[r2SCAN] BaPd₂Au₃ in P6/mmm: ε″ (interband, 3 eV) = 11, ε″ (interband, 5 eV) = 4.1
[r2SCAN] CaCu₄Al₂ in I4/mmm: ε″ (interband, 0.5 eV) = 76, ε″ (interband, 0.75 eV) = 63, ε″ (interband, 1 eV) = 30, ε″ (interband, 1.25 eV) = 18, ε″ (interband, 1.5 eV) = 24, ε″ (interband, 2 eV) = 13
[r2SCAN] La₄PdZn₃ in P4/mmm: ε″ (interband, 3 eV) = 8.6, ε″ (interband, 5 eV) = 8.4
[r2SCAN] VRhIr in Cmcm: ε″ (interband, 3 eV) = 32, ε″ (interband, 5 eV) = 9.0
[r2SCAN] Hf₃PdN in Cmcm: ε″ (interband, 3 eV) = 8.7, ε″ (interband, 5 eV) = 8.7
[r2SCAN] Ba₂Au₁₅In₂ in R-3m: ε″ (interband, 3 eV) = 8.8, ε″ (interband, 5 eV) = 5.0
[r2SCAN] Zr5Ru4Au in P4/mmm: ε″ (interband, 3 eV) = 17, ε″ (interband, 5 eV) = 13
[r2SCAN] Th₂ZrB₆C₃ in P6/mmm: ε″ (interband, 3 eV) = 12, ε″ (interband, 5 eV) = 8.4
[r2SCAN] Sr2MgSn2 in C2/m: ε″ (interband, 0.5 eV) = 8.5, ε″ (interband, 0.75 eV) = 8.8, ε″ (interband, 1 eV) = 8.9, ε″ (interband, 1.25 eV) = 13, ε″ (interband, 1.5 eV) = 17, ε″ (interband, 2 eV) = 20
[r2SCAN] LaRuRhAs₂ in I-4m2: ε″ (interband, 3 eV) = 9.6, ε″ (interband, 5 eV) = 9.3
[r2SCAN] Ca₄Ag₃Zn in Pmm2: ε″ (interband, 0.5 eV) = 92, ε″ (interband, 0.75 eV) = 39, ε″ (interband, 1 eV) = 26, ε″ (interband, 1.25 eV) = 19, ε″ (interband, 1.5 eV) = 12, ε″ (interband, 2 eV) = 9.4
[r2SCAN] MgFeIr₄Ga₂ in P4/mmm: ε″ (interband, 0.5 eV) = 8.9, ε″ (interband, 0.75 eV) = 16, ε″ (interband, 1 eV) = 21, ε″ (interband, 1.25 eV) = 22, ε″ (interband, 1.5 eV) = 23, ε″ (interband, 2 eV) = 21
[r2SCAN] HfNiRuAl in F-43m: ε″ (interband, 3 eV) = 17, ε″ (interband, 5 eV) = 17
[r2SCAN] Ca2MgNi4As3 in P-4m2: ε″ (interband, 0.5 eV) = 57, ε″ (interband, 0.75 eV) = 28, ε″ (interband, 1 eV) = 22, ε″ (interband, 1.25 eV) = 16, ε″ (interband, 1.5 eV) = 16, ε″ (interband, 2 eV) = 11
[r2SCAN] Ca₂Zn₃Al₄Sn in P-4m2: ε″ (interband, 3 eV) = 20, ε″ (interband, 5 eV) = 5.1
[r2SCAN] SrCaInAl in F-43m: ε″ (interband, 3 eV) = 6.6, ε″ (interband, 5 eV) = 5.2
[r2SCAN] PtAl₃ in Cmcm: ε″ (interband, 0.5 eV) = 29, ε″ (interband, 0.75 eV) = 34, ε″ (interband, 1 eV) = 26, ε″ (interband, 1.25 eV) = 30, ε″ (interband, 1.5 eV) = 35, ε″ (interband, 2 eV) = 23
[r2SCAN+rVV10] Y4Sb3Te in Pmmm: ε″ (interband, 0.5 eV) = 2.3, ε″ (interband, 0.75 eV) = 0.87, ε″ (interband, 1 eV) = 1.7, ε″ (interband, 1.25 eV) = 4.3, ε″ (interband, 1.5 eV) = 6.4, ε″ (interband, 2 eV) = 7.9
[r2SCAN] Ni₂CuSb in I4/mmm: ε″ (interband, 0.5 eV) = 5.9, ε″ (interband, 0.75 eV) = 2.3, ε″ (interband, 1 eV) = 2.3, ε″ (interband, 1.25 eV) = 5.9, ε″ (interband, 1.5 eV) = 7.5, ε″ (interband, 2 eV) = 5.7
[r2SCAN] Sc₄Ag₃ in I4/mmm: ε″ (interband, 0.5 eV) = 36, ε″ (interband, 0.75 eV) = 23, ε″ (interband, 1 eV) = 24, ε″ (interband, 1.25 eV) = 25, ε″ (interband, 1.5 eV) = 18, ε″ (interband, 2 eV) = 14
[r2SCAN] LiAu₂ in Cmcm: ε″ (interband, 0.5 eV) = 53, ε″ (interband, 0.75 eV) = 39, ε″ (interband, 1 eV) = 32, ε″ (interband, 1.25 eV) = 33, ε″ (interband, 1.5 eV) = 19, ε″ (interband, 2 eV) = 13
[r2SCAN] Mg₃ZrAu₂ in Pmc2₁: ε″ (interband, 3 eV) = 9.4, ε″ (interband, 5 eV) = 5.3
[r2SCAN] NiCuSb₂ in P-3m1: ε″ (interband, 0.5 eV) = 42, ε″ (interband, 0.75 eV) = 37, ε″ (interband, 1 eV) = 49, ε″ (interband, 1.25 eV) = 49, ε″ (interband, 1.5 eV) = 36, ε″ (interband, 2 eV) = 19
[r2SCAN] La₂MgCu₄Al₃ in P-4m2: ε″ (interband, 0.5 eV) = 97, ε″ (interband, 0.75 eV) = 53, ε″ (interband, 1 eV) = 35, ε″ (interband, 1.25 eV) = 27, ε″ (interband, 1.5 eV) = 18, ε″ (interband, 2 eV) = 12
[r2SCAN] Sc₂Rh₃Si in R-3m: ε″ (interband, 0.5 eV) = 49, ε″ (interband, 0.75 eV) = 33, ε″ (interband, 1 eV) = 31, ε″ (interband, 1.25 eV) = 37, ε″ (interband, 1.5 eV) = 35, ε″ (interband, 2 eV) = 29
[r2SCAN] Y₅Pd₂Sn in I4/mcm: ε″ (interband, 0.5 eV) = 65, ε″ (interband, 0.75 eV) = 47, ε″ (interband, 1 eV) = 35, ε″ (interband, 1.25 eV) = 25, ε″ (interband, 1.5 eV) = 19, ε″ (interband, 2 eV) = 15
[r2SCAN] LaWN₃ in Amm2: ε″ (interband, 0.5 eV) = 2.1, ε″ (interband, 0.75 eV) = 4.5, ε″ (interband, 1 eV) = 5.4, ε″ (interband, 1.25 eV) = 4.6, ε″ (interband, 1.5 eV) = 3.7, ε″ (interband, 2 eV) = 3.2
[r2SCAN] La₂Co₂Br in P-6m2: ε″ (interband, 3 eV) = 13, ε″ (interband, 5 eV) = 4.7
[r2SCAN] CaCu2GeSi in I4mm: ε″ (interband, 3 eV) = 13, ε″ (interband, 5 eV) = 7.4
[r2SCAN] Ca5Al4 in C2/m: ε″ (interband, 0.5 eV) = 61, ε″ (interband, 0.75 eV) = 30, ε″ (interband, 1 eV) = 24, ε″ (interband, 1.25 eV) = 25, ε″ (interband, 1.5 eV) = 22, ε″ (interband, 2 eV) = 15
[r2SCAN] Zr₅Pt in Cm: ε″ (interband, 0.5 eV) = 107, ε″ (interband, 0.75 eV) = 64, ε″ (interband, 1 eV) = 48, ε″ (interband, 1.25 eV) = 40, ε″ (interband, 1.5 eV) = 31, ε″ (interband, 2 eV) = 23
[r2SCAN] RbOs₂O₆ in Fd-3m: ε″ (interband, 0.5 eV) = 37, ε″ (interband, 0.75 eV) = 24, ε″ (interband, 1 eV) = 23, ε″ (interband, 1.25 eV) = 19, ε″ (interband, 1.5 eV) = 15, ε″ (interband, 2 eV) = 3.6